Calculated properties

Al₄CuNi (space group P3̄m1) by MACE-MPA-0 (machine-learned potential) (remark: without LO-TO splitting) => highest zone-center phonon 303 cm-1
ZnBa₂O₃ (space group C2/c), Zn-site Pd, 1 in 4 by DFT (PBEsol) => computed gap between filled and empty levels 1.058 eV
Bi₃Sb₃Se₄S₂Te₃ (space group P1) by vdW-DF-C09 => hole mass (harmonic mean over directions) 0.820 m_e
SnCdPb₂Te₄ (space group R3m), (112̄0) surface plane, 8.9 Å film by HSE06 hybrid DFT => electron affinity 3.79 eV
CaBa₃, (110)-oriented slab, about 14 Å thick, with Eu for the outermost Ba by DFT (PBEsol) => density of states within about 0.2 eV of the Fermi level 1.330 states/eV per atom, spin polarisation near the Fermi level 18.90 %, largest spin moment on one atom 7.213 μB
CoCr (space group Pmma) by PBEsol+DMFT => largest lasting moment of a d shell in the paramagnet 0.320 μB, largest instantaneous moment of a d shell 2.040 μB, mass enhancement of the quasiparticles 1.410
Nb₂AsP (space group Imm2) by PET-OMat-S (machine-learned potential) => volume 17.0 Å³/atom
Pt2AuCu5 (space group I4/mmm), neutral Pt vacancy, 32-atom cell, from the pure elements by DFT (PBEsol) => formation energy 1.69 eV
ZrHf₄SSe₉ (space group Cm) by DFT-LDA (remark: doubtful: it includes the strain energy of another functional's geometry) => formation energy -1.41 eV/atom
SnPtSe (space group Pca2₁) by HSEsol+SOC => electron effective mass 0.17 m_e
AlInAsSb (space group Pm), Sb-site P (next to 1 Al and 3 In), 1 in 6 by DFT (PBEsol) => substitution energy -0.57 eV
LaCrAs2 (space group R-3m), (11-20) surface, 8.0 Å film by WC => density of states within about 0.2 eV of the Fermi level 0.422 states/eV per atom, spin polarisation near the Fermi level 50.29 %, largest spin moment on one atom 3.564 μB